Within r2SCAN, Ir-193 Moessbauer spectrometry of La6RuIrAu2 (P2_1/c) is found to have an isomer shift at Ir nuclei with respect to a metallic Ir absorber of 3.82 mm/s.